{"compound": "rutile titania", "space_group": "P4₂/mnm, no. 136", "system": "palladium dopant on a titanium site, overall spin moment 0 μB when the defect charge is 0, 1 μB when it is -1", "method": "HSE06", "remark": "depends on the cell's size; the host also self-traps holes; such barriers missed their lab check, and real ones can be far lower", "classical capture barrier from the configuration-coordinate curves (hole capture at charge -1) [eV]": 0.20, "Marcus capture barrier (hole capture at charge -1) [eV]": 0.20}
{"compound": "monoclinic zirconium oxide", "system": "carbon dopant on an oxygen site, at the O site with 4 Zr neighbors (average distance 2.21 Å), spin moment 0 μB in the 0 charge state and 1 μB in the -1 charge state, with the 0 charge state in a metastable structure", "method": "HISS", "remark": "one charge is never the lowest (negative U); a lower electronic state was found; the carrier changes its orbital on the way; one vibration describes it poorly; from an extrapolated curve; such barriers missed their lab check, and real ones can be far lower", "classical capture barrier from the configuration-coordinate curves (electron capture at charge 0) [eV]": 0.14}
{"compound": "monoclinic hafnium dioxide", "space_group": "P2₁/c, no. 14", "system": "interstitial nickel, overall spin moment 1 μB when the defect charge is +3, 0 μB when it is +2", "method": "DD-r²SCAN", "remark": "the host also self-traps holes; such barriers missed their lab check, and real ones can be far lower", "classical capture barrier from the configuration-coordinate curves (hole capture at charge +2) [eV]": 0.02, "Marcus capture barrier (hole capture at charge +2) [eV]": 0.01}
{"compound": "β-gallia", "space_group": "C2/m, no. 12", "system": "complex of interstitial hydrogen and the gallium vacancy, at the Ga site with 4 O neighbors (average distance 1.84 Å), spin moment 2 μB in the 0 charge state and 1 μB in the -1 charge state, with the 0 charge state in a metastable structure", "method": "HISS", "remark": "one charge is never the lowest (negative U); the spin is unsure; the host also self-traps holes; from an extrapolated curve; such barriers missed their lab check, and real ones can be far lower", "classical capture barrier from the configuration-coordinate curves (hole capture at charge -1) [eV]": 0.02}
{"compound": "zinc blende cadmium(II) telluride", "system": "silver dopant on a cadmium site, overall spin moment 1 μB when the defect charge is 0, 0 μB when it is -1", "method": "HISS", "remark": "from an extrapolated curve; such barriers missed their lab check, and real ones can be far lower", "classical capture barrier from the configuration-coordinate curves (hole capture at charge -1) [eV]": 0.03, "Marcus capture barrier (hole capture at charge -1) [eV]": 0.02}
{"compound": "4H-carborundum", "system": "complex of a phosphorus dopant on a carbon site and an arsenic dopant on a silicon site, h site of C, k site of Si, net magnetization 0 μB in the +2 charge state and 1 μB in the +1 charge state, +2 charge state in a metastable structure", "method": "r2SCAN", "remark": "the same atoms are lower as another defect; one charge is never the lowest (negative U); the pair isn't bound at some charges; from an extrapolated curve; such barriers missed their lab check, and real ones can be far lower", "classical capture barrier from the configuration-coordinate curves (electron capture at charge +2) [eV]": 0.00, "Marcus capture barrier (electron capture at charge +2) [eV]": 0.00, "Marcus capture barrier (hole capture at charge +1) [eV]": 0.89}
{"compound": "monoclinic InGaZnO₄ (indium gallium zinc oxide)", "space_group": "P2/m, no. 10", "system": "complex of the gallium vacancy and zinc on the gallium site, no cation disorder, net spin moment 3 μB in charge state +1 and 2 μB in charge state 0, charge state +1 being a metastable configuration", "method": "HSE06", "remark": "the same atoms are lower as another defect; the carrier changes its orbital on the way; from an extrapolated curve; such barriers missed their lab check, and real ones can be far lower", "classical capture barrier from the configuration-coordinate curves (electron capture at charge +1) [eV]": 0.52, "classical capture barrier from the configuration-coordinate curves (hole capture at charge 0) [eV]": 0.02}